{"formula": "NdCr2Fe2Al8", "sg": "Fmmm", "xc": "r2SCAN", "volume [Å³ per atom]": 16}
{"formula": "BaYO(BO3)", "sg": "P2_1/c, No. 14", "xc": "HSE06", "calculated least direct gap [eV]": 6.25, "density [g/cm³]": 4.96}
{"formula": "CrSiTeO7", "sg": "P2_1, No. 4", "xc": "r²SCAN+rVV10", "remark": "the magnetic order is undecided", "largest atomic moment [μB]": 1.57, "magnetisation [T]": 0.19, "lead of parallel spins over the best other order [meV per magnetic atom]": 0.0}
{"formula": "MnV11N6H2", "sg": "Pm, No. 6", "xc": "r2SCAN", "energy of formation [eV per atom]": -0.9}
{"formula": "orthorhombic BaCu2S2", "xc": "r2SCAN", "energy of formation [eV per atom]": -1.1}
{"formula": "Au2GeMoO6", "sg": "C2221", "xc": "r²SCAN+rVV10", "net moment [μB per atom]": 0.0}
{"formula": "SrGa2Sn3", "sg": "Pnma, No. 62", "xc": "r2SCAN", "density [g/cm³]": 5.62, "energy above competing phases [meV/atom]": 40, "cohesive energy [eV/atom]": 3.19}
{"formula": "MnB4", "sg": "Pnnm, No. 58", "xc": "r2SCAN", "energy of formation [eV per atom]": -0.2}